r²SCAN run on CsZrBS4 (P2_1/m, #11) finished: first-neighbor distance r(B–S) = 1.91 Å, first-neighbor distance r(Zr–S) = 2.53 Å, first-neighbor distance r(Cs–S) = 3.36 Å